Computed values

DFT (r2SCAN) gives AlGeSe3 [P-31m] a calculated density of 4.53 g cm⁻³, an energy relative to competing phases of 21 meV atom⁻¹ and a cohesion energy of 3.64 eV/atom.

r2SCAN+rVV10 predicts that CuHg2AlTe4 [I-4] has a calculated density of 6.80 g cm⁻³, an energy relative to competing phases of -5 meV atom⁻¹ and a cohesion energy of 2.69 eV/atom.